Simulation summary

formula & symmetry & system & method & remark & result \\
\hline
rhombohedral SrBi$_2$Al$_2$O$_7$ (strontium bismuth aluminum oxide) & R32, #155 & Sn$_{Bi}$, site fraction 1/8 & optB88-vdW & - & net spin magnetic moment per cell 1 μ_B; largest on-site spin moment 0.466 μ_B \\
rhombohedral As$_7$Pb$_2$Sb$_7$Y$_{12}$ & R$\bar{3}$, #148 & well-separated dopants & optB88-vdW & - & N(E) within ~0.4 eV of E$_F$ 0.316 states/eV per atom \\
MgCd4ZnTe6 & P3m1 & - & PBEsol+D3 & doubtful: it includes the strain energy of another functional's geometry & formation energy from the elements -0.33 eV/atom \\
Zr3Ta4C7 & P-1 & neutral Zr vacancy (site 2 of 2), 42-atom cell & GGA-PBEsol & - & N(E) within ~0.4 eV of E$_F$ 0.287 states/eV per atom \\